First-principles data

We ran PBE on perovskite caesium cadmium fluoride (biaxial ε_∥ = +3%, (111) plane) and found that its cell volume per atom is 19.5 Å³ per atom.
When Bi3GeS7Sb [P3m1] (biaxial ε_∥ = -1%, (0001) plane) is calculated with rev-vdW-DF2, the cell volume per atom is 24.4 Å³ per atom.
When CdS5SeZn5 [P3m1] (biaxial ε_∥ = +2%, (11-20) plane) is calculated with PBE, the cell volume per atom is 22.1 Å³ per atom.
When cubic caesium lithium molybdate is calculated with SevenNet-l3i5 (machine-learned potential), the cell volume per atom is 22.5 Å³ per atom.